monoclinic VTe2 by r²SCAN+rVV10 -> plasma frequency 2.51 eV, root-mean-square Fermi velocity 3.46 ×10⁵ m/s, ρ0 × λ 33.6 ×10⁻¹⁶ Ω m², lowest free-carrier plasma energy 1.97 eV, maximum Drude plasma frequency 3.12 eV, resistivity scaling figure of merit ρλ for the best axis 21.9 ×10⁻¹⁶ Ω m²
Ag2PO4 (space group Fddd) by HSE -> computed VBM–CBM gap 0.00 eV
LaPt2As2 (space group I4/mmm, #139) by r²SCAN -> interband ε2 at 3 eV 10, interband ε2 at 5 eV 8.8
AuTiS2 (space group P63/mmc, #194) by r²SCAN -> valence-band separation Ev1 − Ev2 within the VBM spin channel 1.14 eV
CsPtIO6 (space group P312, #149) by r²SCAN -> electron effective mass in the ab plane 1.4 m₀, c-axis electron effective mass 5.7 m₀
CaNi2P4 (space group I4/mmm) by r²SCAN -> ε′(633 nm) 6.8, imaginary dielectric function ε2(633 nm) 13
Hf2TaAg (space group P4/mmm, #123) by r²SCAN -> reflectance at 450 nm 57 %, reflectance at 550 nm 63 %, reflectance at 633 nm 66 %, reflectance at 650 nm 66 %
PuCoAl (space group Amm2) by r²SCAN -> mean Pu Bader volume 20.7 Å³, mean Co Bader volume 20.3 Å³, mean Al Bader volume 11.4 Å³
SrZr(PO4)2 (space group P-1) by r²SCAN -> minimum P–O interatomic distance 1.50 angstrom, minimum Zr–O interatomic distance 2.03 angstrom, minimum Sr–O interatomic distance 2.55 angstrom
Y2RhPd (space group P4/mmm, #123) by r²SCAN -> unscreened Drude ħω_p 5.56 eV, smallest principal Drude plasma energy ħω_p 5.10 eV, lowest-energy plasmon 11.20 eV, LSPR quality factor −ε′/ε″ (λ = 633 nm) 0.57, solar absorptivity of the opaque material 39 %, fraction of daylight transmitted by a 10-nm-thick film 45 %
Nb2Co2AlBi (space group I-42d) by r²SCAN -> bandgap pressure coefficient αP 2.2 meV/GPa, computed volume deformation potential of the band gap aV -0.35 eV, computed direct band gap deformation potential ∂Eg,dir/∂ln V -0.49 eV, modulus of hydrostatic compression 159 GPa
Pd2ZnIn (space group P4/mmm) by r²SCAN -> EFG tensor eigenvalue Vzz for Pd 1.35 ×10²¹ V/m², electric field gradient asymmetry η at the palladium nucleus 0.00, absolute value of the nuclear quadrupole coupling constant of palladium 21.5 MHz, frequency of the uppermost Pd NQR line 6.46 MHz, EFG tensor eigenvalue Vzz for Zn 0.16 ×10²¹ V/m², electric field gradient asymmetry η at the zinc nucleus 0.00
Rb2KMgF6 (space group I4/m, #87) by r²SCAN -> saturation magnetisation μ_0M_s 0.066 T, spin polarization at the Fermi level -100 %
YZrCo (space group P21/m, #11) by r²SCAN -> volume per atom 22.1 Å³/atom
NaScPuCl6 (space group P-31c) by HSE -> computed lowest direct bandgap 1.07 eV
TiNiPdAu (space group I-4m2, #119) by r²SCAN -> unscreened Drude ħω_p 4.12 eV, smallest principal Drude plasma energy ħω_p 3.96 eV, lowest-energy plasmon 10.78 eV, interband absorption edge 0.42 eV, solar absorptivity of the opaque material 42 %, fraction of daylight transmitted by a 10-nm-thick film 13 %